HISS+SOC predicts that a (101)-oriented beta-MoNi<sub>4</sub> surface (6.0 Å thick film) has a work function of 4.68 eV. DFT (PBEsol) gives a neutral S-on-Se antisite (site 3 of 3) in HgZn5S3Se3 [Pm] (24-atom cell, from the pure elements) a formation energy of -0.25 eV. hybrid DFT (HSE06) gives Ga at the Si position (next to 5 Ni, 2 Pd and 2 Pt) in PtPd<sub>2</sub>Ni<sub>5</sub>Si<sub>4</sub> [Pm] (1 of 8 replaced) a density of states within about 0.4 eV of the Fermi level of 0.174 states/eV per atom. r2SCAN+SOC gives A15 V<sub>3</sub>Ge a density of states within about 0.4 eV of the Fermi level of 1.194 states/eV per atom. DFT (r2SCAN) predicts that a neutral Nb vacancy (site 1 of 3) in SrNb7O9 [P4/mmm] (34-atom cell, from the pure elements) has a formation energy of 1.54 eV. hybrid DFT (HSE06) predicts that the (010) surface of Sr6S5Se [C2/m] (12.7 Å film) has an ionization potential of 4.65 eV. r2SCAN+D3(BJ)-ATM predicts that a neutral As vacancy (site 5 of 5) in InAl3As4 [P-4m2] (32-atom cell, from the pure elements) (remark: doubtful: it includes the strain energy of another functional's geometry) has a formation energy of 4.39 eV. rev-vdW-DF2 gives In at the Al position (3-fold site) in IrAl<sub>3</sub> [P6<sub>3</sub>/mmc] (dopant: In, 16.7%) a density of states within about 0.4 eV of the Fermi level of 0.252 states/eV per atom.